scalar-relativistic CCSD(T) predicts that a pair of neutral Mn and Cu atoms in vacuum (lowest-energy electronic solution found, vs. two non-interacting atoms) (remark: not checked against measurements) has an interatomic potential at 1.6 Å of 4.841 eV, an interatomic potential at 1.8 Å of 1.339 eV, an interatomic potential at 2 Å of -0.218 eV and an interatomic potential at 2.2 Å of -0.849 eV. rev-vdW-DF2//r2SCAN+rVV10 gives the etch step (*Si)SnF3 + HF(g) → *SiH + SnF4(g) (HF breaking the last Sn-Si back bond; once the site has reacted with 2 F2; Sn in place of the reacting Si atom) on silicon (100) surface in the 2×1 reconstruction with one fluorine atom at each end of every dimer (1.18 nm² supercell) (remark: not checked against measurements; may include the relief of strain in an etched pit) a reaction energy from separated reactants to separated products of 0.71 eV, an energy change on forming the adsorbed products from the separated reactants of 0.41 eV and an energy required to desorb the volatile reaction product of 0.30 eV. PBE0-D3(BJ)//ωB97X-D3(BJ) gives the gas-phase reaction HfI4 + Si(NH2)3 → HfI3 + SiI(NH2)3 (second reactant: a molecular model of a K centre, which is a threefold Si with an unpaired electron; surface modeled: silicon nitride) (remark: not checked against measurements; the pair has a much lower bound form, so the molecule may stay on the site instead; strong spin-orbit coupling is left out) a Δ_rH(298 K) of 10.5 kJ/mol. LDA predicts that polar orthorhombic (Pca21) Hf0.5Zr0.5O2 ((001) film at -3% biaxial strain, one quasi-random Hf16Zr16O64 cell, uniform polarization reversal through the tetragonal structure) (remark: not checked against measurements) has an energy barrier for polarization reversal of 57.2 meV per formula unit and a half the switched polarization along c of 64.9 μC/cm2.